Simulation summary

diamond (carbon), defect pair of Be at a substitutional site and N at a substitutional site, charge 0, spin 1/2, about Cs symmetry, nucleus: C with 3 C at 1.50 to 1.53 Å and 1 Be at 1.64 Å, 2.7 Å from the atom with the most spin, mean of 2 alike by DD-PBE0 on HSE06 geometries → isotropic ¹³C hyperfine coupling constant 18.4 MHz, axial component b of the carbon-13 hyperfine tensor (A∥ = a + 2b) 8.86 MHz, spin density integrated over the atom's Voronoi cell 0.067 electrons
C interstitial near the SiO₂/4H-SiC(112̄0) interface, 0.7 Å into the amorphous SiO2 from interface 2, bonded to 1 C + 1 O at charge +2, bonded to 1 C + 1 O + 1 Si at charge -2 by TASK (remark: one site in one model; a metastable level in HSE06; the same calculation in HSE06 missed its lab check) → trap energy ET − EV for the +2/+1 transition, with EV of 4H-SiC 1.33 eV, trap energy ET − EV for the +1/0 transition, with EV of 4H-SiC 0.12 eV
Wulff shape of zinc blende (F-43m) GaN, with water at a chemical potential of -1.0 eV from a free molecule's energy at 0 K, built from the faces (110) by r²SCAN+rVV10 (remark: not checked against measurements) → area share of the (110) faces 100 %
oxidation of the Si-Si linkage in SiF₃-SiH₂SiH₃ (a molecular model of silicon) in aqueous media with H₂O₂ as the oxidant, 3 further explicit waters, etchant at 1 mol/L, multistep oxidation by ωB97M-V/C-PCM//B3LYP-D4 (remark: this method missed its lab check) → relative Gibbs energy of the pre-reactive complex (25 °C, separated reactants as zero) 26.7 kJ/mol, first transition-state free energy referenced to the reactants at infinite separation (silicon–oxygen bond formation, 25 °C) 33.8 kJ/mol, free energy of intermediate 1 (adduct) at 25 °C with respect to the separated reactants 27.1 kJ/mol, ΔG(IM2) relative to isolated reactants (adduct, T = 25 °C) 42.6 kJ/mol, Gibbs energy of the third transition state relative to the separated reactants (Si-O forming, Si-Si breaking, O-O breaking and H transfer, 25 °C) 68.8 kJ/mol, relative free energy of the product complex (PC) at 25 °C, with the sum of the isolated reactants set to zero -502.8 kJ/mol
gas-phase dissociation Ti(C5Me5)H3 → Ti(C5Me5)H2 + H by ωB97M-V//ωB97X-D3(BJ) (remark: not checked against measurements) → energy required to break the bond at T = 0 K 2.37 eV
Si2N2O (Cmc21), C on N's site next to a vacancy of O, in its lowest form at each charge by HSE (remark: the supercell may bias an open shell's anisotropy; not checked against measurements) → thermodynamic transition level ε(+1/0) relative to the valence band maximum at a hydrostatic volumetric strain of -1.5% 1.755 eV, thermodynamic transition level ε(+1/0) relative to the valence band maximum at a hydrostatic volumetric strain of +1.5% 2.118 eV, CTL (+1/0) referenced to the valence band edge, -2% in-plane biaxial strain on (001) 1.509 eV, CTL (+1/0) referenced to the valence band edge, +2% in-plane biaxial strain on (001) 2.541 eV, thermodynamic transition level ε(+1/0) relative to the valence band maximum, uniaxial stress along [100] giving -1% strain 1.838 eV, thermodynamic transition level ε(+1/0) relative to the valence band maximum, uniaxial stress along [100] giving +1% strain 2.027 eV
wurtzite zinc(II) oxide, As dopant on an O site, net spin 2 μB at charge +1 and 1 μB at charge 0 by r²SCAN → offset ΔQ of the potential energy curve minima for charge states +1 and 0 2.43 amu^½ Å, maximum atomic displacement between charge states +1 and 0 0.13 angstrom
interstitial O in amorphous InGaZnO4 (cooled at 3 K/ps) by DD-PBE0 (remark: a learned potential made the glass; not checked against measurements; it may sooner change its charge at most sites; a lower hop is often missed) → standard deviation over sites of the lowest single-hop barrier (charge 0, the O-O bond passes to another pair of O) 0.27 eV